Computed values

MoW3ReS9Te [Cm]; HSE06+D3(BJ); net spin moment: 0.1 Bohr magnetons per atom
AlCo₅Ga₄ [#123], (101) slab, 11.1 Å slab; r2SCAN meta-GGA (remark: doubtful); net spin moment: 0.2 Bohr magnetons per atom
AuCoO₂ [#194], nickel at the cobalt position (Ni_Co), substituted fraction x = 1/8; RS-DDH; calculated E_LUMO − E_HOMO: 0.000 eV; cell spin magnetic moment: 1 μ_B; highest spin magnetic moment among all atomic sites: 1.362 μ_B
Cl₆Ge₂Mn [#12]; DD-RSH-CAM; calculated largest energy gap near the Fermi level: 5.442 eV; calculated E_LUMO − E_HOMO: 5.442 eV; highest spin magnetic moment among all atomic sites: 4.664 μ_B
Bi₄Ni₂Pt₂Ti₃ [#5]; DFT (PBEsol); hole conductivity effective mass (directional harmonic mean): 0.646 m0; mixing energy relative to Ti₃Pt₄Bi₄ and Ti₃Ni₄Bi₄ in the I4̄2m structure: 9.685 meV/atom
IrSr₂Zn [#160], neutral iridium monovacancy (V_Ir), relative to the pure elements, supercell of 28 atoms; HSE06 hybrid DFT (remark: doubtful: it includes the strain energy of another functional's geometry); defect formation energy: 0.7 eV
AlAu₂Zr₃ [#227], molybdenum at the zirconium position (Mo_Zr), substituted fraction x = 1/12; N12; substitutional energy: 1.3 eV
BrI₄Na₅ [#139], (001) slab, 15.8 Å slab; DFT (PBEsol); calculated bandgap energy: 3.7 eV